First-principles data

SnP (I4mm)
functional: G0W0 from r2SCAN
lifetime of electrons at 2 eV by G0W0: 18.0 fs
inelastic mean free path of electrons at 2 eV by G0W0: 15.6 nm
inelastic mean free path of electrons at 5 eV by G0W0: 2.7 nm
lifetime of holes at 2 eV by G0W0: 16.1 fs
inelastic mean free path of holes at 2 eV by G0W0: 13.4 nm

Lu3HfN4 (Pm-3m)
functional: G0W0 from r2SCAN
lifetime of electrons at 2 eV by G0W0: 6.6 fs
inelastic mean free path of electrons at 2 eV by G0W0: 5.4 nm
inelastic mean free path of electrons at 5 eV by G0W0: 1.6 nm

SrAuIn4 (Cmcm)
functional: G0W0 from r2SCAN
lifetime of electrons at 2 eV by G0W0: 13.5 fs
inelastic mean free path of electrons at 2 eV by G0W0: 8.3 nm
inelastic mean free path of electrons at 5 eV by G0W0: 1.2 nm
lifetime of holes at 2 eV by G0W0: 8.7 fs
inelastic mean free path of holes at 2 eV by G0W0: 5.5 nm

Ca5Ge3 (I4/mcm), start: r²SCAN
functional: G0W0 from r2SCAN
lifetime of electrons at 2 eV by G0W0: 7.4 fs
inelastic mean free path of electrons at 2 eV by G0W0: 1.4 nm
lifetime of holes at 2 eV by G0W0: 2.5 fs
inelastic mean free path of holes at 2 eV by G0W0: 0.8 nm
inelastic mean free path of electrons at 5 eV by G0W0: 0.3 nm

TaV5C3 (C2/m)
functional: G0W0 from r2SCAN
lifetime of electrons at 2 eV by G0W0: 3.5 fs
inelastic mean free path of electrons at 2 eV by G0W0: 0.5 nm
inelastic mean free path of electrons at 5 eV by G0W0: 0.2 nm
lifetime of holes at 2 eV by G0W0: 5.4 fs
inelastic mean free path of holes at 2 eV by G0W0: 0.8 nm

Hf3TaC4 (Pm-3m)
functional: G0W0 from r2SCAN
lifetime of electrons at 2 eV by G0W0: 9.6 fs
inelastic mean free path of electrons at 2 eV by G0W0: 7.4 nm
inelastic mean free path of electrons at 5 eV by G0W0: 1.4 nm
lifetime of holes at 2 eV by G0W0: 18.9 fs
inelastic mean free path of holes at 2 eV by G0W0: 14.5 nm

NaTiS2 (P63/mmc), start: r²SCAN
functional: G0W0 from r2SCAN
lifetime of electrons at 2 eV by G0W0: 1.3 fs
inelastic mean free path of electrons at 2 eV by G0W0: 0.2 nm
lifetime of holes at 2 eV by G0W0: 7.3 fs
inelastic mean free path of holes at 2 eV by G0W0: 2.8 nm
inelastic mean free path of electrons at 5 eV by G0W0: 0.7 nm

CdIn (P4/mmm)
functional: G0W0 from r2SCAN
lifetime of electrons at 2 eV by G0W0: 13.7 fs
inelastic mean free path of electrons at 2 eV by G0W0: 22.8 nm
inelastic mean free path of electrons at 5 eV by G0W0: 4.5 nm
lifetime of holes at 2 eV by G0W0: 10.8 fs
inelastic mean free path of holes at 2 eV by G0W0: 15.0 nm